First-principles data

orthorhombic Cd5MgSe6 in C222
functional: DFT (PBEsol)
lowest optical phonon frequency at Γ (imaginary shown as negative): 40.32 cm-1

orthorhombic ordered InP0.6Sb0.4 in Imm2
functional: PET-OMAD-S (machine-learned potential)
lowest optical phonon frequency at Γ (imaginary shown as negative): 31.68 cm-1
average lattice thermal conductivity at 300 K: 8.563 W m-1 K-1
directionally averaged lattice thermal conductivity at 300 K without isotope scattering: 8.590 W m-1 K-1

monoclinic indium(II) selenide in C2/m, -1.5% uniaxial strain along [001]
functional: rVV10
remark: doubtful: it relaxed to a cell whose proportions differ from the given one's by over 8%
lowest optical phonon frequency at Γ (imaginary shown as negative): 48.93 cm-1

BaCN2 in R-3m
functional: DFT (r2SCAN)
lowest optical phonon frequency at Γ (imaginary shown as negative): 161.2 cm-1

Au4AgSn3 in Pmm2, +2% uniaxial strain along [001]
functional: DFT (PBEsol)
lowest optical phonon frequency at Γ (imaginary shown as negative): 25.07 cm-1

TaAu in P4/nmm
functional: DFT (PBEsol)
lowest optical phonon frequency at Γ (imaginary shown as negative): 50.97 cm-1

tetragonal Ca2H5Ir in I4mm
functional: DFT (PBEsol)
lowest optical phonon frequency at Γ (imaginary shown as negative): 151.7 cm-1

monoclinic Mo3SSe4Te in Cm, -2.4% biaxial strain in the (100) plane
functional: PET-OMat-S+D3(BJ) (machine-learned potential)
lowest optical phonon frequency at Γ (imaginary shown as negative): 82.97 cm-1

Zr2Si in I4/mcm
functional: AM05
lowest optical phonon frequency at Γ (imaginary shown as negative): 151.8 cm-1

rhombohedral bismuth antimonide in R3m
functional: DFT (r2SCAN)
lowest optical phonon frequency at Γ (imaginary shown as negative): 101.6 cm-1

tetragonal Mn2Sn2Y in I4/mmm, on the lattice of YMn2Ge2
functional: hybrid DFT (HSE06)
lowest optical phonon frequency at Γ (imaginary shown as negative): 72.08 cm-1

alpha-diplatinum silicide, -2% uniaxial strain along [001]
functional: MACE-MPA-0 (machine-learned potential)
lowest optical phonon frequency at Γ (imaginary shown as negative): 145.6 cm-1

orthorhombic AlFe2Zr2 in Immm, +3% uniaxial strain along [100]
functional: HSE12
lowest optical phonon frequency at Γ (imaginary shown as negative): 154.1 cm-1

monoclinic zirconium triselenide in P2_1/m, +2% uniaxial strain along [010], other dimensions held
functional: HSE06+D3(BJ)
lowest optical phonon frequency at Γ (imaginary shown as negative): 47.42 cm-1

ilmenite sodium metaniobate, -1% biaxial strain in the (0001) plane
functional: DFT (PBEsol)
lowest optical phonon frequency at Γ (imaginary shown as negative): 157.9 cm-1
relative permittivity ε_r (electronic contribution, averaged over directions): 3.999
long-wavelength index of refraction (isotropic average): 2.000
extraordinary minus ordinary refractive index: -0.414

tetragonal lanthanum nickel borocarbide in I4/mmm, on the lattice of LaIr2B2C
functional: hybrid DFT (HSE06)
lowest optical phonon frequency at Γ (imaginary shown as negative): 114.6 cm-1

tetragonal HfMgN2 in I4_1/amd
functional: PET-OMat-S (machine-learned potential)
lowest optical phonon frequency at Γ (imaginary shown as negative): 130.9 cm-1

trigonal elemental selenium, +0.75% uniaxial strain along [1-100]
functional: optB88-vdW
remark: doubtful: it relaxed to a cell whose proportions differ from the given one's by over 8%
lowest optical phonon frequency at Γ (imaginary shown as negative): 114.1 cm-1

orthorhombic AsB4PSb2 in Pmm2
functional: DFT (PBEsol)
lowest optical phonon frequency at Γ (imaginary shown as negative): 108.3 cm-1

tetragonal Nb3V in P4/mmm
functional: DFT (PBEsol)
lowest optical phonon frequency at Γ (imaginary shown as negative): 147.1 cm-1
ab-plane electron-phonon resistivity at 300 K: 26.64 micro-ohm cm
c-axis ρ_e-ph at 300 K: 25.95 micro-ohm cm
electron-phonon coupling parameter: 1.579
electron mean free path at 300 K: 1.812 nm

cubic CMgZr3 in Pm-3m
functional: DFT (PBEsol)
lowest optical phonon frequency at Γ (imaginary shown as negative): 173.3 cm-1

monoclinic Cl2O2Sr2Zn in C2/m
functional: MACE-MPA-0 (machine-learned potential)
lowest optical phonon frequency at Γ (imaginary shown as negative): 55.48 cm-1

rhombohedral ordered Ge0.9Si0.1 in R3m
functional: DFT (LDA)
lowest optical phonon frequency at Γ (imaginary shown as negative): 48.50 cm-1

SrPt3Ga2 in P6/mmm
functional: rev-vdW-DF2
lowest optical phonon frequency at Γ (imaginary shown as negative): 46.18 cm-1

rhombohedral F6GeHg in R-3
functional: hybrid DFT (HSE06)
lowest optical phonon frequency at Γ (imaginary shown as negative): 85.06 cm-1

beta-AuSe in C2/m, +1.5% uniaxial strain along [001], other dimensions held
functional: r²SCAN+D3(BJ)
lowest optical phonon frequency at Γ (imaginary shown as negative): 53.10 cm-1

Mg2SeTe in R-3m
functional: DFT (r2SCAN)
lowest optical phonon frequency at Γ (imaginary shown as negative): 78.07 cm-1

cubic CaF6K2Zn in Fm-3m
functional: DFT (r2SCAN)
lowest optical phonon frequency at Γ (imaginary shown as negative): -67.46 cm-1
relative permittivity ε_r (electronic contribution, averaged over directions): 2.106
long-wavelength index of refraction (isotropic average): 1.451
extraordinary minus ordinary refractive index: 0.000

BaZn2GaGe in I-4m2
functional: PET-MAD-S 1.6 (machine-learned potential)
lowest optical phonon frequency at Γ (imaginary shown as negative): 31.88 cm-1

PN2F5 in P1, at 1.5 GPa
functional: vdW-DF2
lowest optical phonon frequency at Γ (imaginary shown as negative): 43.12 cm-1

MgCu2B2 in I4/mmm
functional: DFT (PBEsol)
lowest optical phonon frequency at Γ (imaginary shown as negative): 148.3 cm-1
ab-plane electron-phonon resistivity at 300 K: 16.83 micro-ohm cm
c-axis ρ_e-ph at 300 K: 15.22 micro-ohm cm
electron-phonon coupling parameter: 0.576
electron mean free path at 300 K: 7.616 nm

RbAu2PSe4 in I222, at 1.5 GPa
functional: HISS
lowest optical phonon frequency at Γ (imaginary shown as negative): 18.57 cm-1